Cs2TlH3F6 [C2/m] | DFT (PBEsol) | heat of formation: -2.11 eV atom⁻¹
HgZnS2 [Pna21] | Stillinger-Weber (force field) (remark: without LO-TO splitting) | maximum zone-center phonon frequency (no LO-TO splitting): 443 cm⁻¹